Calculated properties

crystal & space group & case & method & remark & result \\
\hline
NbRuZn$_2$ & P4/mmm & - & PET-MAD-S 1.6 (machine-learned potential) & - & heat of formation -0.1 eV per atom \\
InAuSb$_2$ & P$\bar{4}$m2 & in the InGaSb$_2$ lattice & r²SCAN & without LO-TO splitting & ω$_{max}$(Γ) 169 cm^-1 \\
Cs$_2$GeF$_2$Cl$_4$ & I4/mmm & at a pressure of 4 GPa & GGA-PBEsol & - & cell volume per atom 23 Å³ per atom \\
CsRbLi$_4$Sb$_2$ & Pmm2 & - & DFT-LDA & - & Hill-averaged shear modulus G$_H$ 12.07 GPa; aggregate Young's modulus Y (VRH) 30.00 GPa; ν (Hill average) 0.243; aggregate compressional wave velocity V$_P$ 3.151 km s⁻¹; polycrystalline shear wave velocity 1.837 km s⁻¹; Debye temperature derived from elastic moduli 198.8 K \\
FrScSe$_2$ & R$\bar{3}$m & - & r2SCAN+D3(BJ)-ATM & - & minimum optical phonon frequency ω$_{min}$ at the Γ point (imaginary modes negative) 52.60 cm^-1; average ε$_∞$ 6.115; long-wavelength index of refraction (isotropic average) 2.473; n$_e$ − n$_o$ -0.214 \\
delafossite CuScO$_2$ & R$\bar{3}$m & - & GGA-PBEsol & - & magnetic moment per atom 0.3 Bohr magnetons per atom \\
MgAu2SiSe4 & I-42m & - & vdW-DF-cx & without LO-TO splitting & ω$_{max}$(Γ) 384 cm^-1 \\
Zr2Co2Cu & Immm & - & AM05 & - & density of states within about 0.2 eV of the Fermi energy 0.926 states/eV per atom \\
MgGa$_5$ & P$\bar{6}$2m & - & OFR2 & doubtful & density of states within about 0.2 eV of the Fermi energy 0.355 states/eV per atom \\
cubic perovskite SrFeO3 & Pm-3m & - & vdW-DF & - & minimum optical phonon frequency ω$_{min}$ at the Γ point (imaginary modes negative) 171.1 cm^-1 \\
D03 Mg$_3$La & - & - & r²SCAN & - & bulk resistivity at room temperature 20 uOhm cm \\
In$_2$Al$_5$As$_5$P$_2$ & R3m & - & TASK & - & calculated E$_{gap}$ 1.9 eV \\
NbMo$_5$PtAl & Pmm2 & - & r2SCAN+SOC & - & cell volume per atom 16 Å³ per atom \\
La$_3$Ga & I4/mmm & - & PET-OMAD-S (machine-learned potential) & - & K$_0$ 42 GPa \\
Ag$_4$Sc & I4/m & - & GGA-PBEsol & - & density of states within about 0.2 eV of the Fermi energy 0.339 states/eV per atom; orientationally averaged unscreened plasma frequency 4.357 eV; basal-plane Drude plasma energy ħω_p 4.307 eV; unscreened plasma frequency along c 4.456 eV; ρ × λ (directional average) 16.20 10⁻¹⁶ Ω m²; ρλ figure of merit for basal-plane transport 16.55 10⁻¹⁶ Ω m² \\
InSb & Cmcm & (010) biaxial strain, ε = +3.6% & DFT-LDA & - & density of states within about 0.4 eV of the Fermi energy 0.457 states/eV per atom \\